At the HSE06 level, a vacancy of Si next to interstitial O in 4H-SiC in P63mc (4H polytype, charge +1, spin 1/2, on the hexagonal site of Si, about Cs symmetry, nucleus: Si with 4 C at 1.88 to 1.89 Å, 4.59 Å from the atom with the most spin) (remark: a lower, rearranged state exists; the isotropic part lacks core polarization) shows an A_iso(²⁹Si) of -6.10 MHz and an anisotropic HF interaction constant b for ²⁹Si (defined by A∥ = a + 2b) of -1.28 MHz. According to HSE06, the (V_O–V_Hf) defect complex in ordered Hf0.5Zr0.5O2 in No. 7 (polar orthorhombic phase, Hf and Zr in alternate (001) planes, charge -1, spin 1/2, on the O site with 2 Hf and 1 Zr at a mean 2.11 Å, about C1 symmetry, nucleus: O with 2 Zr at 2.10 Å, 1 O at 2.22 Å and 1 Hf at 2.70 Å, with the most spin) (remark: this charge is never the stable one) has a ¹⁷O isotropic hyperfine coupling constant of -43.0 MHz, an axial component of the ¹⁷O hyperfine tensor, (A∥ − A_iso)/2 of -107 MHz, a ¹⁷O quadrupole coupling constant of -11.1 MHz, an EFG asymmetry parameter η of 0.22, a Voronoi spin population of the atom of 0.689 electrons and a s-projected spin magnetization within the atom's PAW sphere of 0.010 electrons. At the scalar-relativistic r2SCAN level, an isolated pair of neutral Ni and Os atoms (lowest electronic state found, classical scattering by the repulsive part of the potential, by centre-of-mass energy) (remark: not checked against measurements) shows a σMT(E = 100 eV) of 4.05 Å², a σMT(E = 300 eV) of 2.69 Å², a σMT(E = 1000 eV) of 1.58 Å² and a σMT(E = 3000 eV) of 0.894 Å². According to LDA on r2SCAN geometries, 1/3[11-20](0001) slip in TaSi2 in No. 180 (cut between adjacent atomic planes with a spacing of 2.19 Å) (remark: not checked against measurements) has an unstable stacking fault energy γ_usf with relaxation only normal to the slip plane of 2183 mJ/m². According to transition-state theory on rev-vdW-DF2//r2SCAN+rVV10, the reaction O-H* + HfCl4 → O-HfCl3* + HCl at a full inhibitor layer of bis(dimethylamino)dimethylsilane (bound by SiMe2(NMe2)2 + 2 H* → SiC4H13N* + C2H7N; 2.0 per nm²), less one molecule per cell, on amorphous WO3 with 4.1 × 10¹⁴ OH/cm² (model of W native oxide) (supercell area 1.46 nm², p_gas = 10 Pa) (remark: not checked against measurements; one patch of a glass that a learned potential made; with estimated vibrations) has an Ea for desorption of the gaseous product (Arrhenius, 250 °C) of 0.37 eV and a base-10 logarithm of the product desorption rate constant in s⁻¹ at 250 °C of 12.3. According to r2SCAN+rVV10, a surface Ga atom (bonded to 4 O, and to O of the adsorbate; 2.4 Å below the adsorbate-free surface's top heavy atom) beside intact adsorbed acetic acid on OH-terminated amorphous InGaZnO4 (6.9 OH nm⁻²) (θ = 0.86 nm⁻²) (remark: one small patch, and a learned potential made the glass; the surface is metastable, as it has a lower form) has a shortest Ga–O bond length of 1.85 angstrom, a longest Ga–O bond length of 1.95 angstrom and a Ga(surface)-O(adsorbate) bond distance of 2.17 angstrom. According to r2SCAN, the C54 TiSi2(001) / about 5 Å of melt-quenched TiN / C54 TiSi2(001) junction (the lowest in energy of 3 small samples, listed from the bottom up, close-packed rows parallel, with a the shortest axis and c the longest) (remark: a learned potential made the glass; the film has reacted with the leads) has a net Bader charge of the lower TiSi2 layer normalised by area of 1.9 e/nm², a TiN net Bader charge per unit interface area of -2.8 e/nm² and a net Bader charge per unit area of the upper TiSi2 of 0.9 e/nm². According to r2SCAN+rVV10//rev-vdW-DF2, the elementary step *PH → *H + *P on Rh(211) (remark: the same calculation in rev-vdW-DF2 missed its lab check; the slab's lower magnetic state isn't used) has an activation energy from the adsorbed reactant of 0.22 eV. At the r2SCAN level, an In atom (with a share of the trapped electrons; neighbours O at 2.09, 2.20 and 2.27 Å; nearest metal In at 3.09 Å; 1.62 Å from the defect) at an O vacancy (charge 0; the missing O was bonded to 4 In; nearest metals In at 1.6 Å, In at 2.1 Å, In at 2.1 Å and In at 2.7 Å) in In2O3 (amorphous) (remark: such values missed their lab check, which had only other elements; a learned potential made the glass; it may ionize in a larger cell; the sign means little, as η is near 1) shows a nuclear quadrupole interaction constant C_Q(¹¹⁵In) of -226 MHz and an EFG asymmetry parameter η of 0.97. At the RPBE//rev-vdW-DF2 level, SiI3OCH3/NbSi2(10-12) (Si-terminated) (remark: the same calculation in rev-vdW-DF2 missed its lab check) shows an energy of adsorption (negative = exothermic) of 0.33 eV and a formation energy referenced to gas-phase CH4, H2O, SiH4, HI and H2 of -0.83 eV. At the PBEsol level, Cl_i migration in cassiterite (SnO2) (path: the lowest for long-range travel along one line, charge +1) (remark: a rival form or path lies close; not checked against measurements) shows a migration volume (positive if pressure raises the barrier) of -0.3 Å3, a rate of change of the diffusion barrier with equibiaxial tensile strain in the (001) plane of -99 meV/%, a minimum strain derivative of the migration barrier over orientations, uniaxial stress along [100] (tensile strain positive) of -49 meV/% and a maximum strain derivative of the migration barrier over orientations, uniaxial stress along [100] (tensile strain positive) of 10 meV/%. According to PBE0-D3(BJ)//ωB97X-D3(BJ), dissociative electron attachment to gas-phase IrOCl4 yielding IrOCl3⁻ + Cl (remark: not checked against measurements; a ground state's spin is unsure) has a thermodynamic threshold energy at 0 K of -2.16 eV. At the B2GP-PLYP-D3(BJ)//ωB97X-D3(BJ) level, e + InH(NH2) → NH2 + InH+ + 2e (dissociative ionization, gas phase) (remark: not checked against measurements) shows a thermodynamic threshold energy at 0 K of 9.56 eV. According to transition-state theory on optB88-vdW//r2SCAN+rVV10, tetrakis(ethylmethylamido)hafnium adsorbed on a full inhibitor layer of acetic acid (bound by AcOH → C2H3O2* + ½ H2; 7.4 per nm²), less one molecule per cell, on clean (110) surface of tungsten (supercell area of 1.48 nm²) (remark: not checked against measurements; with estimated vibrations) has a base-10 logarithm of the rate constant for desorption of the intact molecule in s⁻¹ at 150 °C of 12.4. According to PBEsol ΔSCF on r2SCAN+rVV10 geometries, an O atom (bonded to C, and to Si of the surface) of intact adsorbed CF3COOH on clean NiSi(010) (Pnma setting, b the shortest axis) (θ = 0.89 nm⁻²) (remark: its lab check passed, but had no case like this; the thin slab distorts; the surface is metastable, as it has a lower form; at best metastable, as a reacted form is lower) has an O 1s BE (vs. EF, one-point calibration to experiment) of 532.00 eV. At the transition-state theory on rev-vdW-DF2//r2SCAN+rVV10 level, the reaction BuNH2 → C4H11N* (in which the surface's N-Si bond parts; BuNH2 = butylamine) on a-Si3N4 with 4.3 NH2/nm² and 4.3 NH/nm² (supercell area 1.16 nm², p_gas = 10 Pa) (remark: this method missed its lab check on sticking probabilities; its edge-sharing tetrahedra may be unusually reactive; one patch of a glass that a learned potential made; the slab has a lower form) shows an Arrhenius activation energy at 250 °C, relative to the adsorbed state of 0.96 eV, a log10 of the first-order rate constant for reaction of the adsorbed species, in s⁻¹, at 250 °C of 4.0 and a log10(r_fwd / s⁻¹) per site at 250 °C, reverse reaction neglected of -3.5. At the ωB97M-V without VV10//ωB97X-D3(BJ) level, gaseous Cu(NEtMe) (name: (ethylmethylamido)copper) shows a dipole moment of 2.86 D. At the r2SCAN+rVV10 level, the reaction HfCl4 → HfCl3* + Cl* at a full inhibitor layer of bis(dimethylamino)dimethylsilane (bound by SiMe2(NMe2)2 → SiC6H17N2* + ½ H2; 1.2 per nm²) on clean (111) surface of platinum (supercell area of 1.67 nm²) (remark: not checked against measurements) shows a TS energy relative to separated reactants of -2.36 eV, an activation energy Ea referenced to the adsorbed state of 0.47 eV, an inhibitor-induced shift in transition-state energy (inhibited minus uninhibited surface, each at its best site) of -0.68 eV and a ΔE_rxn (separated reactants → adsorbed products) of -2.46 eV. At the optB88-vdW//r2SCAN+rVV10 level, the reaction C3H9OSi* + H2 → C3H10OSi + H* at a full inhibitor layer of (dimethylamino)trimethylsilane (bound by SiMe3(NMe2) + H* → SiC3H9* + C2H7N; 2.8 per nm²) on Cu2O(100) with 5.6 bridging OH per nm² (a model of copper's native oxide) (1.43 nm² cell) (remark: r2SCAN+rVV10 missed its lab check on layers' densities and losses; the gaseous product is hardly bound there) shows a ΔE_rxn (separated reactants → adsorbed products) of 0.67 eV. At the ωB97M-V//ωB97X-D3(BJ) level, the silyl-transfer reaction MoCl5 + SiHCl3 → Mo(SiCl3)Cl4 + HCl in the gas phase shows an Eckart tunnelling correction κ for the highest-energy TS at 100 °C of 1.3, an Eckart tunnelling correction κ for the highest-energy TS at 200 °C of 1.2, an Eckart tunnelling correction κ for the highest-energy TS at 300 °C of 1.1 and an Eckart tunnelling correction κ for the highest-energy TS at 400 °C of 1.1. According to r2SCAN on r2SCAN+rVV10 geometries, WS2 (2H polytype, P63/mmc) containing 7.7×10²⁰ Ta atoms per cm³ on 4.17% of its W lattice sites (bulk layered structure, periodically repeated neutral impurities, r2SCAN+rVV10 lattice of the pure host, spin-orbit coupling not included) (remark: not checked against measurements) has a Fermi level position below the valence band maximum of the undoped host at the same hole concentration with a jellium background of 0.423 eV. According to HSE06 on r2SCAN geometries, an O atom (bonded to 3 In; 3.99 Å from the defect) at interstitial H (charge -1; as a hydroxyl; nearest metals In at 2.3 Å, Zn at 2.3 Å, In at 2.4 Å, In at 2.5 Å and In at 2.9 Å) in non-crystalline In-Zn oxide of metal composition In:Zn = 2:1 (remark: such values missed their lab check; a learned potential made the glass; it may ionize in a larger cell; metals trap two of the electrons, and in HSE06 such forms are almost never as stable as charge +1; includes a lasting rearrangement of the glass) has a ¹⁷O NMR quadrupolar coupling parameter C_Q of 4.09 MHz. According to optB88-vdW//r2SCAN+rVV10, the reaction Ru(EtCp)2 → C14H17Ru* + H* (by C-H scission; Ru(EtCp)2 = bis(ethylcyclopentadienyl)ruthenium) at a full inhibitor layer of bis(dimethylamino)dimethylsilane (bound by SiMe2(NMe2)2 → SiC6H17N2* + ½ H2; 1.9 per nm²) on clean (0001) surface of ruthenium (supercell area of 1.57 nm²) (remark: not checked against measurements; the inhibitors move aside, over an unknown barrier) has a ΔE_rxn (separated reactants → adsorbed products) of -0.40 eV. According to rev-vdW-DF2, SiCl2 adsorbed on the clean C54 TiSi2(001) surface (coverage 0.64 per nm², reacted: split into Si (on Si and Ti) and 2 × Cl (on Ti), 2 Si-Cl bonds opened) (remark: not checked against measurements; the thin slab distorts; the surface is metastable, as it has a lower form; other products may be lower) has an E_ads for reactive adsorption from the gas phase (negative if exothermic) of -4.35 eV.